tetragonal Nb₂Au in P4/nmm, #129
functional: r2SCAN+SOC
electronic DOS in a window of about ±0.2 eV centered on the Fermi energy: 0.789 states/eV per atom

Sr2Mg2SiGe in Pmc21
functional: DFT-r2SCAN
mean nearest-neighbour (NN) distance of germanium for a coordination number of 9: 3.110 Å